First-principles data

| Compound | System | Functional | Remark | Bader atomic charge Q of the attacked germanium centre [e] | Partial charge (Bader) on the leaving O [e] | q_Bader(attacking H of the molecule) [e] | Bader charge of the transferred hydrogen [e] |
|---|---|---|---|---|---|---|---|
| a-GeO2 | reaction Ge-O + H2 → Ge-H + H-O of one molecule with one Ge-O bond, reactant geometry with the molecule by one typical bond, r(Ge–O) = 1.76 Å, θ(Ge–O–Ge) = 126°, CN(attacked Ge) = 4 O, CN(leaving O) = 2 Ge | r2SCAN+rVV10 | a learned potential made the glass | 2.48 | -1.26 | 0.00 | 0.00 |